Ir1 P1 S3 Se1 (#12), isolated sheet, thickness of 2 layers
functional: rev-vdW-DF2
ionization potential (IP): 5.76 eV

C1 La1 O1(010) surface (#12), thickness t = 5.9 Å
functional: optB88-vdW
ionization potential (IP): 4.51 eV

Au1 Rb1 S2(100) surface (#127), thickness t = 15.3 Å
functional: r2SCAN+SOC
ionization potential (IP): 5.48 eV

In1 P1, (100) thin film, with a thickness of about 14 Å
functional: DFT (r2SCAN)
ionization potential (IP): 5.49 eV

As1 Ir1 Te1, (010) thin film, with a thickness of about 12 Å
functional: DFT (r2SCAN)
ionization potential (IP): 5.12 eV

Cr1 In1 S3 (#36), isolated sheet, thickness of 2 layers
functional: DFT (r2SCAN)
ionization potential (IP): 6.37 eV

Ga1 Ge1 In1 Te3(11-20) surface (#156), thickness t = 6.3 Å
functional: WC
ionization potential (IP): 4.35 eV

ordered Mg<sub>0.2</sub>Zn<sub>0.8</sub>O(010) surface (#71), thickness t = 8.5 Å
functional: hybrid DFT (HSE06)
ionization potential (IP): 5.84 eV

Ag2 B1 In1 S4(100) surface (#82), thickness t = 8.3 Å
functional: HISS
ionization potential (IP): 6.24 eV

Mo1 S3 Se1 W1 (#12), isolated sheet, thickness of 2 layers
functional: rVV10
ionization potential (IP): 5.73 eV

anti-CdCl2-type Cs<sub>2</sub>O(11-20) surface (#166), thickness t = 8.3 Å
functional: DFT-PBEsol
ionization potential (IP): 2.12 eV

Br2 Sr2 Te1(11-20) surface (#164), thickness t = 7.1 Å
functional: DFT (r2SCAN)
ionization potential (IP): 4.66 eV

Ce1 Cl6 Cs2(111) surface (#225), thickness t = 12.2 Å
functional: HISS
ionization potential (IP): 8.52 eV

KCNS (Pbcm), (010) surface, 16.4 Å film
functional: DFT (LDA)
ionization potential (IP): 6.16 eV

Mg2Zn3S5 (Imm2), (100) surface, 3.9 Å film
functional: DFT (LDA)
ionization potential (IP): 6.48 eV

CoTeI (C2/m), sheet, 2 layers
functional: rVV10
ionization potential (IP): 4.91 eV

GaAl2PSb2 (Cm), (010) surface, 8.4 Å film
functional: DFT (r2SCAN)
ionization potential (IP): 5.25 eV

Ba2 S3 Sr1(10-10) surface (#164), thickness t = 7.6 Å
functional: AM05
ionization potential (IP): 4.29 eV

monoclinic wolframite-type CuWO<sub>4</sub>(010) surface (#13), thickness t = 11.0 Å
functional: HSEsol
remark: not the ground state
ionization potential (IP): 9.17 eV

antifluorite K<sub>2</sub>Po(111) surface, thickness t = 4.8 Å
functional: WC
ionization potential (IP): 3.37 eV

chalcopyrite AgGaS2 (I-42d), (110) surface, 12.0 Å film
functional: HSE06@PBE
ionization potential (IP): 6.76 eV

In2 S5 Si2 Te1, isolated sheet
functional: DFT (r2SCAN)
remark: doubtful
ionization potential (IP): 6.40 eV

ordered In<sub>0.4</sub>Al<sub>0.6</sub>P(11-20) surface (#160), thickness t = 8.0 Å
functional: revTPSS
ionization potential (IP): 5.54 eV

CuIrS2 (C2/m), (100) surface, 17.5 Å film
functional: DFT (LDA)
ionization potential (IP): 4.22 eV